First-principles data

Al<sub>6</sub>Ge<sub>5</sub> (No. 167), chromium replacing aluminum (Cr<sub>Al</sub>), 1 in 24 | PBE0 (remark: doubtful) | calculated widest gap in the density of states around E<sub>F</sub>: 0.750 eV | calculated HOMO-LUMO gap: 0.750 eV
Hf<sub>3</sub>Zr<sub>3</sub>NiBi<sub>2</sub> (No. 157), neutral missing zirconium atom (V<sub>Zr</sub>), 27-atom cell, from the pure elements | r2SCAN meta-GGA | formation enthalpy: 2.46 eV
Ca<sub>2</sub>Ni (No. 63), (0 0 1) face, 11.9 Å film | r2SCAN meta-GGA | surface formation energy: 0.71 J/m²
Pd<sub>5</sub>Cu<sub>3</sub> (No. 65), neutral missing palladium atom (V<sub>Pd</sub>) (site 3 of 3), 32-atom cell | DFT-LDA | DOS within ~0.4 eV of E<sub>F</sub>: 0.943 states/eV per atom